Calculated properties

orthorhombic nickel germanide (Pnma, #62), (100) face, film thickness 10.6 Å
functional: PW91
density of states within about 0.2 eV of the Fermi energy: 0.438 states/eV per atom